Computed values

Sn4SbSe3 (space group I4/mmm) by r2SCAN+rVV10 -> ε″ (interband, 0.5 eV) 38, ε″ (interband, 0.75 eV) 35, ε″ (interband, 1 eV) 39, ε″ (interband, 1.25 eV) 44, ε″ (interband, 1.5 eV) 44, ε″ (interband, 2 eV) 33
NiP4 (space group C2/m) by DFT-r2SCAN -> mean Bader effective charge Q$_{B}$ of Ni 0.27 e, mean Bader effective charge Q$_{B}$ of P -0.07 e
Mg$_{14}$CuBi intermetallic (space group P$\bar{6}$m2, #187) by DFT-r2SCAN -> free-carrier plasma frequency 4.62 eV, v$_{F}$,rms 6.99 ×10⁵ m/s, ρλ 16.9 ×10⁻¹⁶ Ω m², ω$_{p}$,min 4.42 eV, largest principal plasma frequency 5.01 eV, product of resistivity and electron mean free path along the most favourable axis 15.1 ×10⁻¹⁶ Ω m²
Li$_{10}$ZnP$_{4}$S$_{16}$ (space group P1, #1) by DFT-r2SCAN -> calculated band gap 3.09 eV
mercury selenide (HgSe) (space group P4$_{2}$/mnm, #136) by DFT-HSE06 -> calculated band gap 0.00 eV [experiment: HgSe (F-43m): band gap = 0.0 eV (zero-gap material)]
WMnIr$_{2}$ intermetallic (space group I4/mmm, #139) by DFT-r2SCAN -> small-sphere absorption in water over the 400–700 nm range 7.6 μm²/μm³, small-sphere absorption in water over the 700–1350 nm range 3.9 μm²/μm³
KUO(PO$_{4}$) (space group C2/c, #15) by r2SCAN+U shifted to the HSE06 gap -> principal refractive index at 589 nm (axis close to the bc-plane normal) 1.69, real part of the refractive index for E ∥ b at 589 nm 1.72, refractive index (589 nm, 7° from c) 1.81
YPd$_{8}$Pt$_{4}$ intermetallic (space group I4/mmm, #139) by DFT-r2SCAN -> position of the reflectivity dip 410 nm, reflectivity at the dip 57 %